Computed values

crystal & case & theory & remark & unrelaxed charge transition level from E$_{VBM}$, 0 → +1 in the 0 geometry [eV] & vertical transition level (0 → +1), depth below the conduction band minimum [eV] & unrelaxed charge transition level from E$_{VBM}$, 0 → -1 in the 0 geometry [eV] & vertical transition level (0 → -1), depth below the conduction band minimum [eV] \\
\hline
amorphous Si3N4 & N vacancy, mean over sites & HSE06 hybrid DFT & this method missed its lab check in oxides; a learned potential made the glass & 0.83 & 3.38 & 3.48 & 0.73 \\